crystal & space group & system & functional & remark & result \\
\hline
orthorhombic sulfur & Cmme, #67 & at 1.5 GPa & DFT-LDA & - & lowest zone-centre optic mode frequency (negative when imaginary) 93.39 cm-1 \\
monoclinic Cd$_{3}$Ga$_{3}$S$_{2}$Sb$_{3}$Se & Cm, #8 & - & SevenNet-0 (machine-learned potential) & - & mean atomic volume 29 Å³ per atom \\
monoclinic ordered InGa$_{0.5}$Al$_{0.5}$Sb$_{0.5}$As$_{2.5}$ & Cm, #8 & - & GGA-PBEsol & without LO-TO splitting & highest Γ-point phonon frequency 342 cm-1 \\
orthorhombic AlAsBi$_{3}$In$_{3}$ & Pmm2, #25 & - & GGA-PBEsol & - & polycrystalline P-wave velocity 3.120 km s⁻¹; speed of sound (shear waves, polycrystal) 1.624 km s⁻¹; Debye temperature (elastic) 167.8 K \\